{"compound": "HgSb2", "space_group": "P-3m1, No. 164", "system": "Bi_Sb, 8.33% Bi substitution", "method": "HSE06", "density of electronic states g(E) within roughly 0.4 eV on either side of the Fermi level [states/eV per atom]": 0.278}
{"compound": "Hf2FeCoNi5", "space_group": "P-1, No. 2", "method": "r2SCAN", "density of electronic states g(E) within roughly 0.4 eV on either side of the Fermi level [states/eV per atom]": 0.767, "spin polarization P close to the Fermi level [%]": -32.72, "largest atomic spin magnetic moment [μ_B]": 2.662, "ΔH_mix relative to Hf2FeCo6 (C2/m) and Hf2FeNi6 (C2/m) [meV atom⁻¹]": -7.470}